Computed values

HSE06 gives Cu2CdSnTe2S2 (Fmm2) a calculated energy gap of 0.63 eV.
r2SCAN gives orthorhombic CrVO4 (Cmcm) (temperature: 300) (remark: without scattering by spins) a largest eigenvalue of κ_lat (r2SCAN, phonon BTE, T = 300 K) of 28.63 W m-1 K-1, a direction-averaged phonon thermal conductivity of the isotopically pure crystal at 300 K from the Boltzmann transport equation with r2SCAN of 27.76 W m-1 K-1, a lattice thermal conductivity κ_a at 300 K from r2SCAN BTE calculations of 28.63 W m-1 K-1, a lattice thermal cond. κ_latt ∥ b (T = 300 K, r2SCAN, Boltzmann eq.) of 26.09 W m-1 K-1 and a c-axis phonon thermal conductivity κ_ph at T = 300 K (Boltzmann transport equation, r²SCAN meta-GGA) of 28.15 W m-1 K-1.
PBEsol predicts that the (111) surface of Ni3RhGa4 (P4/mmm) (no spin) has a vacuum work function of 4.77 eV.
r2SCAN+rVV10 predicts that CuIn3Sb2Te2 (P-4m2) has a lattice thermal conductivity κ_a at 300 K from r2SCAN BTE calculations of 7.62 W m-1 K-1, a lattice thermal cond. κ_latt ∥ b (T = 300 K, r2SCAN, Boltzmann eq.) of 7.62 W m-1 K-1, a c-axis phonon thermal conductivity κ_ph at T = 300 K (Boltzmann transport equation, r²SCAN meta-GGA) of 5.88 W m-1 K-1, a phonon mean free path at 50% cumulative lattice thermal conductivity at 300 K (BTE, r2SCAN) of 120.9 nm, a direction-averaged phonon thermal conductivity of the isotopically pure crystal at 300 K from the Boltzmann transport equation with r2SCAN of 7.10 W m-1 K-1 and a r2SCAN+rVV10 four-phonon scattering fraction for heat-carrying modes at 300 K of 20 %.
PBEsol predicts that La3NTe3 (Pnma) (temperature: 300) has a largest eigenvalue of the κ_l tensor at 300 K (Peierls–Boltzmann equation, DFT-PBEsol) of 1.76 W m-1 K-1, an average lattice thermal conductivity of the isotopically pure crystal at 300 K (BTE, PBEsol) of 1.09 W m-1 K-1, a τ_4ph⁻¹/τ_tot⁻¹ of heat-carrying modes (300 K, BTE, PBEsol) of 4.7 %, a thermal-conductivity-weighted median phonon mean free path Λ_50 at 300 K (Boltzmann transport, PBEsol) of 13.0 nm, a κ_lat (a axis, 300 K, PBEsol BTE) of 0.69 W m-1 K-1 and a b-axis lattice thermal conductivity κ_lat at 300 K (PBEsol, phonon BTE) of 1.76 W m-1 K-1.
r2SCAN predicts that Ti2SnO6 (P42/mnm) has a ΔE_f of -2.81 eV atom⁻¹.
r2SCAN predicts that Sc2CdC (P63/mmc) has a compression modulus of 78 GPa.
phonons at Γ and the response to a field (r2SCAN+rVV10) predicts that Ba3BiBO3 (P63/mmc) (temperature: 900, bands: hse06, carriers: holes, doping: 19) has a static dielectric constant ε_s (AMSET input) of 12.9 and a ħω_po of 27 meV.